Computed values

Q: What does hybrid DFT (HSE06) give for Ba3O2S (P-3m1)?
A: The calculated band gap is 3.0 eV.

Task: estimate the hybrid DFT (HSE06) result for YAl7N8 (No. 8).
Answer: calculated band gap 4.5 eV